MgCd₂ZnTe₄ (space group R3m, #160) by HSE06 -> calculated band-gap energy 1.7 eV
Be2Cd2Se3S (space group Cm) by WC -> calculated band-gap energy 1.4 eV